Calculated properties

crystal & space group & system & functional & remark & result \\
\hline
C_N-doped cubic BN (F-43m) at 6.25% N-site occupancy (5.3×10^21 cm^-3) & - & periodically doped with neutral impurities, r2SCAN cell parameters from before doping, excluding SOC & HSE06 on r2SCAN geometries & not checked against measurements & ΔE$_V$ on doping (host-core aligned) 0.747 eV; remaining spectral weight at the top of the valence band 84 %; C contribution to the valence band maximum 15 %; shift of the conduction band minimum on doping, referenced to the host atomic cores 0.230 eV; unfolded spectral weight of the conduction band minimum 99 %; carbon character of the conduction band edge 2.1 % \\
amorphous In-Ga oxide (In:Ga = 1:1) & - & In atom (bonded to 5 O; 3.20 Å from the defect) at an O vacancy holding two H (charge 0; as two H on metals; the missing O was bonded to 3 Ga; nearest metals Ga at 1.6 Å, Ga at 2.1 Å, Ga at 2.4 Å, In at 3.3 Å and Ga at 3.4 Å) & LAK on r2SCAN geometries & such values missed their lab check, which had only other elements; a learned potential made the glass; includes a lasting rearrangement of the glass & ¹¹⁵In nuclear quadrupole coupling constant (C_Q) -275 MHz \\
silicon & - & Bi–Au complex (Bi$_{Si}$–Au$_{Si}$), μ$_{tot}$(q = 0) = 0 μB, μ$_{tot}$(q = -1) = 1 μB & DD-r2SCAN & the spin is unsure; such values missed their lab check & Franck–Condon energy E$_{FC}$ in final charge state 0, from the ground-state geometry of initial charge state -1 0.10 eV; Huang–Rhys factor in charge state 0, starting from the geometry of charge state -1 7.3; effective vibrational energy ħΩ of the charge 0 state along the 0/-1 configuration coordinate 14 meV; Franck–Condon energy E$_{FC}$ in final charge state -1, from the ground-state geometry of initial charge state 0 0.10 eV; Huang–Rhys factor in charge state -1, starting from the geometry of charge state 0 7.6; effective vibrational energy ħΩ of the charge -1 state along the 0/-1 configuration coordinate 14 meV \\
rutile tin dioxide & P4$_2$/mnm & substitutional Ca impurity at the Sn site (Ca$_{Sn}$), charge +1, spin 3/2, about Cs symmetry, nucleus: Sn with 6 O at 2.00 to 2.11 Å, 2.09 Å from the atom with the most spin & PBEsol on HSE06 geometries & the ground state is unsure; not a gapped ground state in this method; the isotropic part lacks core polarization & ¹¹⁹Sn isotropic hyperfine parameter 111 MHz; anisotropic part (A∥ − a)/2 of the ¹¹⁹Sn hyperfine interaction -0.55 MHz \\
amorphous In-Ga-Zn oxide (In:Ga:Zn = 1:3:6) & - & Zn atom (neighbours O at 1.98, 2.00 and 2.05 Å; H at 1.62 Å; nearest metal Zn at 3.00 Å; 1.62 Å from the defect) at an O vacancy with one H 2.9 Å away (charge -1; as H on metal; the missing O was bonded to 1 Ga and 2 Zn; the metals nearest to the vacant site are Ga at 1.5 Å, Zn at 1.7 Å, Zn at 1.8 Å, Zn at 2.7 Å and Ga at 3.3 Å) & LAK on r2SCAN geometries & such values missed their lab check; a learned potential made the glass; metals trap two of the electrons, and in HSE06 such forms are almost never as stable as charge +1 & C_Q(⁶⁷Zn) 18.3 MHz; η (EFG) 0.45 \\
a-InZnO (In:Zn = 5:1) & - & O atom (bonded to 4 In; 3.75 Å from the defect) at an O vacancy holding two H (charge 0; as two H on metals; the missing O was bonded to 2 In and 1 Zn; nearest metals Zn at 2.0 Å, In at 2.2 Å, In at 2.5 Å, Zn at 2.7 Å and In at 3.5 Å) & LAK on r2SCAN geometries & such values missed their lab check; a learned potential made the glass; includes a lasting rearrangement of the glass; the sign means little, as η is near 1 & ¹⁷O NMR quadrupolar coupling parameter C_Q -2.38 MHz \\
atomic N adsorbed on fluorinated bixbyite Y2O3(111), with 9.3 F per nm² & - & coverage 0.52 per nm² & r2SCAN+rVV10 & not checked against measurements; one of several forms of this termination; a bond of the surface opens & adsorption energy E$_{ads}$ (negative = exothermic) -1.58 eV; adsorption energy relative to ½ N$_2$ 3.21 eV \\
BH$_3$(ads) → BH$_2$(ads) + H(ads) on acetylacetonate-covered Mo(321) (1.8 ligands/nm²) & - & 1.67 nm² cell, acac: acetylacetonate & harmonic transition-state theory on optB88-vdW//rev-vdW-DF2 & the same calculation in rev-vdW-DF2 missed its lab check on clean surfaces' barriers; the layer has a lower arrangement that the search missed & log10 of the forward rate coefficient in s⁻¹ at 200 °C 12.9; log10 of the forward rate coefficient in s⁻¹ at 300 °C 13.0; log10 of the forward rate coefficient in s⁻¹ at 400 °C 13.0; log10 of the backward rate constant in site⁻¹ s⁻¹ at 300 °C and unit coverages 7.9 \\